According to HISS, a potassium substitutional on aluminum (KAl) in wurtzite aluminum nitride (spin magnetic moments of 0 and 1 μB in charge states 0 and -1, respectively) (remark: the spin is unsure; may be a broken-symmetry spin state; such values missed their lab check) has a vertical emission energy if radiative (electron capture at charge 0) of 3.49 eV, a vertical photoionization energy (electron release from charge -1) of 5.41 eV, a vertical emission energy if radiative (hole capture at charge -1) of 1.20 eV and a vertical photoionization energy (hole release from charge 0) of 3.13 eV.
At the rev-vdW-DF2 level, an ordered monolayer of the phosphonic acid C11H25O3P (R-PO(OH)2 → RPO3H* + ½ H2, R = undecyl) on clean NiAl(110) surface (coverage 3.46 molecules nm⁻², 2 per surface cell) (remark: this kind of calculation missed its lab check; such changes were mostly too negative) shows a change in work function on coating of -1.67 eV.
According to r2SCAN, the 21 non-hydroxyl O atoms (those within 4 Å of the defect) at an O vacancy holding two H (charge +2; as one H on metal and a hydroxyl; the missing O was bonded to 3 Ga; nearest metals Ga at 1.8 Å, Ga at 1.9 Å, Ga at 2.3 Å, Ga at 3.0 Å and Ga at 3.7 Å) in non-crystalline Ga$_2$O$_3$ (remark: not checked against measurements; a learned potential made the glass; without the cell's charged background, about 0.2 eV higher per unit of positive charge) has a mean initial-state O 1s binding-energy shift (relative to the same atoms without the defect) of 0.25 eV.
At the RPBE level, Mg diffusion along the coincidence interface of Cu(111) with C-terminated 3C-SiC(-1-1-1) (13:9 surface unit cells, twist angle 13.9°, in-plane strain in SiC of -1.4% and -1.4%) (remark: the same calculation in r2SCAN missed its lab check; an idealized interface) shows an activation energy including any defect formation (along [-101]) of 1.04 eV, an activation energy including any defect formation (along [1-21]) of 1.04 eV, an activation energy in the easiest direction minus the bulk's of -0.50 eV and an activation energy in the easiest direction minus the bulk's, plus the segregation energy of -1.40 eV.
At the ωB97X-D3(BJ) level, the abstraction Al(CH$_3$CH(CH$_3$)O)(CH$_3$)$_2$ + CF$_3$ → Al(CH$_3$CH(CH$_2$)O)(CH$_3$)$_2$ + CHF$_3$ in the gas phase shows a reaction entropy at 298 K and 1 bar of -4.6 J/(mol K) and a zero-point contribution to the reaction enthalpy of -4.4 kJ/mol.
According to r²SCAN+rVV10, the reaction Ta-O-H* + AlMe3 → Ta-O-AlMe2* + CH4 (next cycle's ligand exchange; following O-H* + TaCl5 → O-TaCl4* + HCl and then O-TaCl4* + H2O → O-TaCl3(OH)* + HCl and then O-TaCl3(OH)* + H2O → O-TaCl2(OH)2* + HCl and then O-TaCl2(OH)2* + H2O → O-TaCl(OH)3* + HCl and then O-TaCl(OH)3* + H2O → O-Ta(OH)4* + HCl; the grafted Ta is bonded to one O and one OH of the surface) on SiO$_2$(101) (α-cristobalite, 4.9 single silanols/nm²) (cell area 1.63 nm²) has a length of the new Al-O bond in the product of 1.81 Å.
At the r²SCAN+rVV10//rev-vdW-DF2 level, N$_2$H$_4$* → NH$_2$NH* + H* on Ru(0001) precovered with 11.8 F/nm² (supercell area of 1.02 nm²) (remark: not checked against measurements) shows a reaction energy (each species adsorbed separately) of 1.08 eV.
According to r2SCAN, polar orthorhombic (Pca21) Hf0.75Zr0.25O2 with Ge on 3.12% of the cation sites (stress-free, one quasi-random Hf23Zr8GeO64 cell, uniform polarization reversal with the polar and spacer layers swapping roles) (remark: not checked against measurements) has an energy of the reversed state relative to the start, with the dopants left in place of -1.2 meV per formula unit and a spontaneous polarization (half the charge switched along c) of 47.6 μC/cm².
At the RPBE on r²SCAN+rVV10 geometries level, a shorted Hf$_{0.5}$Zr$_{0.5}$O$_2$-based FeCAP (Pca21 phase, (111) orientation) with Pt(111) electrodes (6 cation planes thick, ordered alloy, fcc Pt strained to fit the film, abrupt single-domain model, polarization counted from cubic fluorite, with 1/2 N added for each outermost cation at its top interface, polarized toward the top interface) (remark: the same calculation in HSE06 missed its lab check; an electrode reconstructed) shows an electron barrier (interface that the polarization points away from) of 2.15 eV, an electron barrier (interface that the polarization points toward) of 1.88 eV, a hole barrier (interface that the polarization points away from) of 2.01 eV and a hole barrier (interface that the polarization points toward) of 2.28 eV.
At the r2SCAN level, an O atom (bonded to 1 In and 2 Zn; 3.85 Å from the defect) at interstitial H (charge +1; as a hydroxyl; nearest metals Ga at 2.7 Å, Ga at 2.7 Å, In at 2.8 Å, In at 2.8 Å and In at 3.0 Å) in non-crystalline In–Ga–Zn oxide with [In]:[Ga]:[Zn] = 4:1:1 (remark: not checked against measurements; a learned potential made the glass; without the cell's charged background, about 0.2 eV higher per unit of positive charge; with the core hole its sign may differ) shows an initial-state O 1s binding-energy shift (relative to its element's mean in the defect-free film) of -0.66 eV and an initial-state O 1s binding-energy shift (relative to the same atom without the defect) of 0.08 eV.
At the RPBE level, Ag at the Σ11 (332)[1-10] symmetric tilt grain boundary in bcc Mo (1.07 solute atoms per nm²) (remark: the same calculation in r2SCAN missed its lab check) shows a segregation energy from its most stable site in bulk Mo (negative if bound) (most stable site) of -0.86 eV.
According to r2SCAN, an O atom (bonded to 2 Ga and 2 Zn; 4.00 Å from the defect) at an O vacancy holding one H (charge +1; as H on metal; the missing O was bonded to 1 Ga and 2 Zn; nearest metals Ga at 1.7 Å, Zn at 2.0 Å, Zn at 2.1 Å, Ga at 3.0 Å and Zn at 3.4 Å) in amorphous Ga-Zn oxide (Ga:Zn = 1:2) (remark: such values missed their lab check; a learned potential made the glass) has a quadrupole coupling C_Q of ¹⁷O of 3.70 MHz and a field-gradient asymmetry η of 0.43.